Calculated properties

Crystal	Space group	Case	Functional	Result
BaAgInSn2	I4mm	-	r2SCAN	density 6.91 g/cm³; energy relative to competing phases 7 meV per atom; E_coh per atom 3.21 eV/atom; N(E_F) 0.37 per eV per atom
OsZn15Sn16As24N8	P1	(111)-oriented surface	r2SCAN	E_surf 0.7 J m-2
CuBeGaSe3	Cm	-	r2SCAN	density 5.20 g/cm³; energy relative to competing phases 27 meV per atom; E_coh per atom 3.69 eV/atom
RbGdMo2O8	Pbcn	-	r2SCAN	shear elastic modulus 15 GPa; E 40 GPa
Sr2CuZn2	C2/m	-	r²SCAN+rVV10	shear elastic modulus 15 GPa; E 38 GPa
SrGa5	P6/mmm	-	r²SCAN+rVV10	computed electronic band gap 0.0 eV
phenacite-type germanium nitride	-	neutral N vacancy defect, μ_N at the N-rich limit	r2SCAN	ΔE_f 3.1 eV
cubic dinitrogen tetroxide	Im-3	(310)-oriented surface	r²SCAN+rVV10	E_surf 0.2 J m-2